First-principles data

## WS2, vanadium substituting for W in a sheet, 25% V-doped
MS2 results
workfunction: 5.86 eV

## InGaBiI(10-10) surface (P63mc, #186), slab thickness = 8.8 Å
GGA-PBE results
workfunction: 4.45 eV